First-principles data

We ran r2SCAN+rVV10 on a-Ga–Ge–Se (22 at.% Ga, 15 at.% Ge and 63 at.% Se) (remark: a learned potential made the glass) and found that its dens. is 4.524 g/cc, its Young's modulus E is 27.3 GPa, its average coordination number is 2.95, its avg. bond length is 2.411 Å and its formation energy per atom (E_form) is -0.406 eV per atom.
When a-Sn0.58Zr0.22Hf0.14In0.06Ox is calculated with r2SCAN with HSE06's shift (remark: a learned potential made the glass), the calculated Tauc optical gap is 3.33 eV and the refractive index at 633 nm is 2.077.
We ran r2SCAN+rVV10 on a-In0.58Ga0.28W0.14Ox (remark: a learned potential made the glass) and found that its dens. is 6.523 g/cc, its Young's modulus E is 98.6 GPa, its mean coordination of the cations is 5.29, its avg. bond length is 2.048 Å and its formation energy per atom (E_form) is -1.93 eV per atom.
When a-Si–As–Se (21 at.% Si, 46 at.% As and 33 at.% Se) is calculated with r2SCAN with HSE06's shift (remark: a learned potential made the glass), the refractive index at 1550 nm is 2.846.
We ran r2SCAN on Ni–Ir–Ta–P metallic glass (55 at.% Ni, 18 at.% Ir, 9 at.% Ta and 18 at.% P) (remark: a learned potential made the glass) and found that its dens. is 11.96 g/cc, its average coordination number is 11.5, its avg. bond length is 2.546 Å and its formation energy per atom (E_form) is -0.306 eV per atom.
We ran a learned potential on amorphous As17Si11.5Se71.5 and found that its dens. is 3.818 g/cc, its number of atoms per unit volume is 31.74 atoms/nm³ and its average coordination number is 2.402.
We ran r2SCAN on a-TaTeOx (Ta:Te = 82:18) (remark: a learned potential made the glass) and found that its static dielectric constant ε0 is 21.2.
When a-Al0.7Ti0.25Hf0.05Ox is calculated with r2SCAN with HSE06's shift (remark: a learned potential made the glass), the calculated Tauc optical gap is 4.40 eV and the refractive index at 633 nm is 1.885.
When a-Ti0.62Mg0.38Ox is calculated with r2SCAN+rVV10 (remark: a learned potential made the glass), the dens. is 3.714 g/cc, the Young's modulus E is 128 GPa, the mean coordination of the cations is 5.55, the avg. bond length is 1.983 Å and the formation energy per atom (E_form) is -3.22 eV per atom.
When a-Ge–Sb–Se (23 at.% Ge, 12 at.% Sb and 65 at.% Se) is calculated with r2SCAN (remark: a learned potential made the glass), the static dielectric constant ε0 is 10.5.
When a-GeAlOx (Ge:Al = 84:16) is calculated with r2SCAN with HSE06's shift (remark: a learned potential made the glass), the calculated Tauc optical gap is 4.58 eV and the refractive index at 633 nm is 1.643.
We ran r2SCAN+rVV10 on amorphous Ge16As11Se73 (remark: a learned potential made the glass) and found that its dens. is 4.275 g/cc, its Young's modulus E is 14.3 GPa, its average coordination number is 2.43, its avg. bond length is 2.389 Å and its formation energy per atom (E_form) is -0.0960 eV per atom.